Computed values

formula & system & theory & remark & ⁶⁹Ga isotropic hyperfine coupling [MHz] & anisotropic part (A∥ − a$_{iso}$)/2 of the ⁶⁹Ga hyperfine interaction [MHz] \\
\hline
alpha-gallium mononitride & substitutional Ru impurity at the Ga site, charge +2, spin 1/2, about Cs symmetry, nucleus: Ga with 4 N at 1.93 to 2.03 Å, 3.26 Å from the atom with the most spin & r2SCAN on HSE06 geometries & the isotropic part lacks core polarization; in a test radical the isotropic part was over 25% off the all-electron value & 18.4 & 6.57 \\